{"compound": "CaPdO3", "space_group": "P6322", "system": "Sr substituting for Ca, 1 in 6", "method": "r2SCAN", "a-axis length [Å]": 5.486, "c lattice constant [Å]": 5.334, "mean dopant-site bond length (CN = 6) [Å]": 2.470, "per-atom volume change ΔV/V0 [%]": 2.071}
{"compound": "CaGa2Al2", "space_group": "P4/nmm", "method": "MGGAC", "calculated band-gap energy [eV]": 0.00}